{"formula": "In2EuP2", "sg": "P63/mmc, hexagonal", "xc": "r2SCAN+rVV10", "occupation n_5d per Eu atom": 1.6, "occupation n_4f per Eu atom": 6.9, "occupied Eu 4f band center relative to the Fermi level [eV]": -0.48, "occupation n_5s per In atom": 1.0, "occupied In 5s band center relative to the Fermi level [eV]": -6.88, "occupation n_5p per In atom": 1.7}
{"formula": "HfLaAs2", "sg": "R-3m, rhombohedral", "xc": "DFT-r2SCAN", "occupation n_5d per La atom": 2.1, "occupation n_4f per La atom": 0.2, "occupied La 4f band center relative to the Fermi level [eV]": -2.03, "occupation n_5d per Hf atom": 2.8, "occupation n_4s per As atom": 1.5, "occupied As 4s band center relative to the Fermi level [eV]": -11.23}
{"formula": "bismuth selenide (Bi2Se3)", "sg": "P-3m1, trigonal", "xc": "r2SCAN+rVV10", "occupation n_6s per Bi atom": 2.0, "mean energy of the filled bismuth 6s states measured from the valence band edge [eV]": -10.42, "occupation n_6p per Bi atom": 2.3, "occupation n_4p per Se atom": 4.5, "mean energy of the filled selenium 4p states measured from the valence band edge [eV]": -2.35}
{"formula": "Sn7Cu2Ca6", "sg": "C2/m, monoclinic", "xc": "DFT-r2SCAN", "occupation n_3d per Cu atom": 9.8, "occupied Cu 3d band center relative to the Fermi level [eV]": -3.15, "occupation n_5s per Sn atom": 1.6, "occupied Sn 5s band center relative to the Fermi level [eV]": -7.23, "occupation n_5p per Sn atom": 3.5, "occupied Sn 5p band center relative to the Fermi level [eV]": -2.15}
{"formula": "BiNO6Se", "sg": "C2/c, monoclinic", "xc": "r2SCAN+rVV10", "occupation n_6s per Bi atom": 1.9, "mean energy of the filled bismuth 6s states measured from the valence band edge [eV]": -7.99, "occupation n_6p per Bi atom": 1.3, "mean energy of the filled bismuth 6p states measured from the valence band edge [eV]": -4.12, "occupation n_2p per N atom": 1.8, "mean energy of the filled nitrogen 2p states measured from the valence band edge [eV]": -7.90}
{"formula": "Al16Pt7Zr6", "sg": "Fm-3m, cubic", "xc": "DFT-r2SCAN", "occupation n_4d per Zr atom": 3.2, "occupied Zr 4d band center relative to the Fermi level [eV]": -1.75, "occupation n_5d per Pt atom": 9.0, "occupied Pt 5d band center relative to the Fermi level [eV]": -4.73, "occupation n_3p per Al atom": 2.3, "occupied Al 3p band center relative to the Fermi level [eV]": -4.14}
{"formula": "PdCs2PoO6", "sg": "P-3m1, trigonal", "xc": "DFT-r2SCAN", "occupation n_5p per Cs atom": 6.0, "mean energy of the filled cesium 5p states measured from the valence band edge [eV]": -6.19, "occupation n_4d per Pd atom": 7.9, "mean energy of the filled palladium 4d states measured from the valence band edge [eV]": -3.34, "occupation n_6p per Po atom": 1.4, "mean energy of the filled polonium 6p states measured from the valence band edge [eV]": -4.13}
{"formula": "Ti3AsN", "sg": "Cmcm, orthorhombic", "xc": "DFT-r2SCAN", "occupation n_3d per Ti atom": 2.8, "occupied Ti 3d band center relative to the Fermi level [eV]": -2.36, "occupation n_4s per As atom": 1.5, "occupied As 4s band center relative to the Fermi level [eV]": -12.41, "occupation n_4p per As atom": 3.8, "occupied As 4p band center relative to the Fermi level [eV]": -4.49}
{"formula": "LuSeAt", "sg": "Pmmn, orthorhombic", "xc": "r2SCAN+rVV10", "occupation n_5d per Lu atom": 1.9, "occupation n_4f per Lu atom": 14, "mean energy of the filled lutetium 4f states measured from the valence band edge [eV]": -4.59, "occupation n_4p per Se atom": 4.7, "mean energy of the filled selenium 4p states measured from the valence band edge [eV]": -2.34, "occupation n_6p per At atom": 5.2}
{"formula": "CuAs2", "sg": "P21/c", "xc": "DFT-r2SCAN", "occupation n_3d per Cu atom": 9.8, "mean energy of the filled copper 3d states measured from the valence band edge [eV]": -2.65, "occupation n_4s per As atom": 1.7, "mean energy of the filled arsenic 4s states measured from the valence band edge [eV]": -11.28, "occupation n_4p per As atom": 3.5, "mean energy of the filled arsenic 4p states measured from the valence band edge [eV]": -3.85}
{"formula": "Ag3Ge5P6", "sg": "I-43m, cubic", "xc": "DFT-r2SCAN", "occupation n_4d per Ag atom": 9.8, "mean energy of the filled silver 4d states measured from the valence band edge [eV]": -4.42, "occupation n_4s per Ge atom": 1.4, "mean energy of the filled germanium 4s states measured from the valence band edge [eV]": -9.10, "occupation n_4p per Ge atom": 2.5, "occupation n_3p per P atom": 3.6}
{"formula": "Pd4Pt5Sn4", "sg": "I4/m", "xc": "DFT-r2SCAN", "occupation n_5p per Sn atom": 2.5, "occupied Sn 5p band center relative to the Fermi level [eV]": -4.57}
{"formula": "MoW5", "sg": "C2/m, monoclinic", "xc": "DFT-r2SCAN", "occupation n_5d per W atom": 4.9, "occupied W 5d band center relative to the Fermi level [eV]": -3.23, "occupation n_4d per Mo atom": 5.2, "occupied Mo 4d band center relative to the Fermi level [eV]": -3.14}
{"formula": "Sm(NH2SO3)3·H2O", "sg": "P-1, triclinic", "xc": "r2SCAN+rVV10", "occupation n_5d per Sm atom": 1.2, "mean energy of the filled samarium 5d states measured from the valence band edge [eV]": -4.51, "occupation n_2p per N atom": 4.3, "mean energy of the filled nitrogen 2p states measured from the valence band edge [eV]": -4.11, "occupation n_1s per H atom": 0.4, "mean energy of the filled hydrogen 1s states measured from the valence band edge [eV]": -6.67}
{"formula": "Rh4MgLa2P3", "sg": "P-4m2, tetragonal", "xc": "DFT-r2SCAN", "occupation n_3p per P atom": 3.6, "occupied P 3p band center relative to the Fermi level [eV]": -4.51}
{"formula": "NiLaSiH", "sg": "P4/nmm, tetragonal", "xc": "DFT-r2SCAN", "occupation n_5d per La atom": 2.1, "occupied La 5d band center relative to the Fermi level [eV]": -2.81, "occupation n_4f per La atom": 0.2, "occupied La 4f band center relative to the Fermi level [eV]": -2.16, "occupation n_3d per Ni atom": 8.9, "occupied Ni 3d band center relative to the Fermi level [eV]": -2.34}
{"formula": "ordered Ca3Sb0.5As1.5", "sg": "Cmc21, orthorhombic", "xc": "r2SCAN+rVV10", "occupation n_4p per As atom": 5.0, "mean energy of the filled arsenic 4p states measured from the valence band edge [eV]": -1.63}
{"formula": "Pd2CuRb3F9", "sg": "C2/m, monoclinic", "xc": "r2SCAN+U", "occupation n_4p per Rb atom": 6.0, "mean energy of the filled rubidium 4p states measured from the valence band edge [eV]": -9.11, "occupation n_3d per Cu atom": 9.1, "mean energy of the filled copper 3d states measured from the valence band edge [eV]": -3.64, "occupation n_4d per Pd atom": 8.3, "mean energy of the filled palladium 4d states measured from the valence band edge [eV]": -1.93}
{"formula": "V8Al4CN3", "sg": "P-3m1", "xc": "DFT-r2SCAN", "occupation n_2p per N atom": 4.1, "occupied N 2p band center relative to the Fermi level [eV]": -6.44}
{"formula": "Ga8Au2Pd3", "sg": "Cmmm, orthorhombic", "xc": "DFT-r2SCAN", "occupation n_4d per Pd atom": 9.3, "occupied Pd 4d band center relative to the Fermi level [eV]": -3.87, "occupation n_5d per Au atom": 9.5, "occupied Au 5d band center relative to the Fermi level [eV]": -5.80, "occupation n_4s per Ga atom": 1.2, "occupied Ga 4s band center relative to the Fermi level [eV]": -6.58}
{"formula": "Pa2CsF11", "sg": "Ibam, orthorhombic", "xc": "DFT-r2SCAN", "occupation n_5p per Cs atom": 6.0, "mean energy of the filled cesium 5p states measured from the valence band edge [eV]": -3.24, "occupation n_6d per Pa atom": 1.2, "mean energy of the filled protactinium 6d states measured from the valence band edge [eV]": -2.33, "occupation n_5f per Pa atom": 1.3, "mean energy of the filled protactinium 5f states measured from the valence band edge [eV]": -1.32}
{"formula": "Ca2SrBN3", "sg": "P4/mmm, tetragonal", "xc": "DFT-r2SCAN", "occupation n_2p per B atom": 1.6, "mean energy of the filled boron 2p states measured from the valence band edge [eV]": -5.22, "occupation n_2p per N atom": 4.6, "mean energy of the filled nitrogen 2p states measured from the valence band edge [eV]": -3.20}
{"formula": "ordered HgTe0.5Se0.5", "sg": "R3m, rhombohedral", "xc": "r2SCAN+rVV10", "occupation n_5d per Hg atom": 10, "occupied Hg 5d band center relative to the Fermi level [eV]": -7.03, "occupation n_5s per Te atom": 1.9, "occupied Te 5s band center relative to the Fermi level [eV]": -11.34, "occupation n_5p per Te atom": 4.8, "occupied Te 5p band center relative to the Fermi level [eV]": -2.48}
{"formula": "SnHg3H4", "sg": "P-1, triclinic", "xc": "DFT-r2SCAN", "occupation n_5d per Hg atom": 10, "occupied Hg 5d band center relative to the Fermi level [eV]": -7.20, "occupation n_5s per Sn atom": 1.8, "occupied Sn 5s band center relative to the Fermi level [eV]": -7.04, "occupation n_5p per Sn atom": 2.9, "occupied Sn 5p band center relative to the Fermi level [eV]": -3.03}
{"formula": "sodium diuranate (Na2U2O7)", "sg": "C2/m, monoclinic", "xc": "DFT-r2SCAN", "occupation n_6d per U atom": 1.7, "mean energy of the filled uranium 6d states measured from the valence band edge [eV]": -3.49, "occupation n_5f per U atom": 2.5, "mean energy of the filled uranium 5f states measured from the valence band edge [eV]": -2.01, "occupation n_2p per O atom": 4.5, "mean energy of the filled oxygen 2p states measured from the valence band edge [eV]": -2.45}
{"formula": "indium(III) selenide (In2Se3)", "sg": "C2/m, monoclinic", "xc": "r2SCAN+rVV10", "occupation n_5s per In atom": 1.0, "mean energy of the filled indium 5s states measured from the valence band edge [eV]": -6.18, "occupation n_5p per In atom": 1.6, "occupation n_4p per Se atom": 4.5, "mean energy of the filled selenium 4p states measured from the valence band edge [eV]": -2.63}
{"formula": "ordered SiTe0.5Se1.5", "sg": "Cm, monoclinic", "xc": "r2SCAN+rVV10", "occupation n_3p per Si atom": 2.3, "occupation n_5s per Te atom": 1.8, "mean energy of the filled tellurium 5s states measured from the valence band edge [eV]": -10.31, "occupation n_5p per Te atom": 4.2, "mean energy of the filled tellurium 5p states measured from the valence band edge [eV]": -1.95, "occupation n_4p per Se atom": 4.4}
{"formula": "GaPd2Ba2", "sg": "Fdd2, orthorhombic", "xc": "DFT-r2SCAN", "occupation n_5p per Ba atom": 6.0, "occupied Ba 5p band center relative to the Fermi level [eV]": -13.97, "occupation n_4d per Pd atom": 9.5, "occupied Pd 4d band center relative to the Fermi level [eV]": -2.88, "occupation n_4s per Ga atom": 1.5, "occupied Ga 4s band center relative to the Fermi level [eV]": -6.18}
{"formula": "Sc5La3", "sg": "Cmmm, orthorhombic", "xc": "DFT-r2SCAN", "occupation n_5d per La atom": 2.9, "occupied La 5d band center relative to the Fermi level [eV]": -1.00, "occupation n_4f per La atom": 0.1, "occupied La 4f band center relative to the Fermi level [eV]": -0.40, "occupation n_3d per Sc atom": 1.7, "occupied Sc 3d band center relative to the Fermi level [eV]": -0.71}
{"formula": "Sc2AsSe", "sg": "P63/mmc, hexagonal", "xc": "DFT-r2SCAN", "occupation n_4p per Se atom": 4.8, "occupied Se 4p band center relative to the Fermi level [eV]": -4.52}
{"formula": "InCdIO6", "sg": "P-31c, trigonal", "xc": "DFT-r2SCAN", "occupation n_5p per I atom": 1.4, "mean energy of the filled iodine 5p states measured from the valence band edge [eV]": -5.93, "occupation n_2p per O atom": 5.0, "mean energy of the filled oxygen 2p states measured from the valence band edge [eV]": -2.30}
{"formula": "ThEu2H8", "sg": "Immm, orthorhombic", "xc": "DFT-r2SCAN", "occupation n_5d per Eu atom": 1.4, "mean energy of the filled europium 5d states measured from the valence band edge [eV]": -4.36, "occupation n_4f per Eu atom": 6.8, "mean energy of the filled europium 4f states measured from the valence band edge [eV]": -0.23, "occupation n_6d per Th atom": 2.4, "mean energy of the filled thorium 6d states measured from the valence band edge [eV]": -4.56}